Co$_2$ZrIn (space group Fm$\bar{3}$m, #225) by PBE → incompressibility 149 GPa
Pt$_5$AgP (space group P4/mmm, #123) by r2SCAN → incompressibility 222 GPa
Ce$_2$RuIr$_3$ (space group R$\bar{3}$m, #166), spin polarization neglected by r2SCAN → incompressibility 202 GPa
Lu$_2$ZnMnO$_6$ (space group P2$_1$/c, #14) by r2SCAN → incompressibility 197 GPa